First-principles data

We ran HSE06 on the (11-20) trigonal In2N3Sc surface [P3m1] (5.2 Å thick film) and found that its surface energy per unit area is 1.57 J m⁻².
When the (11-20) surface of 2H-YCuO2 [P63/mmc] (7.0 Å film) is calculated with r²SCAN+D3(BJ) (remark: doubtful: it includes the strain energy of another functional's geometry), the surface energy per unit area is 1.25 J m⁻².
In experiments on Ni (Fm-3m), the mean surface energy is 1.82 J/m². When the (111) fcc nickel surface (12.0 Å thick film) is calculated with MEAM (force field), the surface energy per unit area is 1.60 J m⁻².
We ran r²SCAN on the (100) tetragonal ordered Ba0.5Sr0.5RuO3 surface [I-42m] (11.1 Å thick film) and found that its surface energy per unit area is 1.29 J m⁻².
We ran PBEsol on the (10-10) hexagonal TiV2 surface [P63/mmc] (8.7 Å thick film) and found that its surface energy per unit area is 2.24 J m⁻².
We ran r²SCAN on the (001) orthorhombic Si6V2W surface [C222] (6.4 Å thick film) and found that its surface energy per unit area is 2.23 J m⁻².
When the (100) tetragonal CuPt2Y surface [I4/mmm] (6.1 Å thick film) is calculated with HSE03 (remark: doubtful: it includes the strain energy of another functional's geometry), the surface energy per unit area is 1.51 J m⁻².
We ran r²SCAN+D3(BJ)-ATM+SOC on the (110) cubic CaIrY surface [F-43m] (16.6 Å thick film) (remark: doubtful: it includes the strain energy of another functional's geometry) and found that its surface energy per unit area is 1.13 J m⁻².
We ran PBEsol on the (100) orthorhombic Ba3Ge2In2 surface [Immm] (4.5 Å thick film) and found that its surface energy per unit area is 0.65 J m⁻².
We ran r²SCAN+rVV10 on the (100) surface of Cd3Zn2Se2Te3 [Imm2] (8.7 Å film) and found that its surface energy per unit area is 0.37 J m⁻².
We ran PET-OMat-S (machine-learned potential) on the (10-10) hexagonal PtSnU surface [P-62m] (12.6 Å thick film) and found that its surface energy per unit area is 1.05 J m⁻².
We ran PET-MAD-S 1.6+D3(BJ) (machine-learned potential) on the (100) surface of B3N2As [I-4m2] (7.1 Å film) and found that its surface energy per unit area is 0.77 J m⁻².